## a-InGaZnO4 obtained at a quenching rate of 3 K ps⁻¹, O atom (bonded to 3 In and 1 Zn; 3.46 Å from the defect) at an O vacancy (charge 0; the missing O was bonded to 1 In, 1 Ga and 2 Zn; nearest metals Ga at 1.6 Å, Zn at 1.9 Å, Zn at 2.5 Å, In at 2.5 Å and Ga at 3.5 Å)
DFT-r2SCAN results
remark: not checked against measurements; a learned potential made the glass; with the core hole its sign may differ
O 1s BE shift (initial state only) vs. mean O BE of the defect-free film: -0.06 eV
initial-state ΔBE(O 1s) vs. the same atom without the defect: 0.12 eV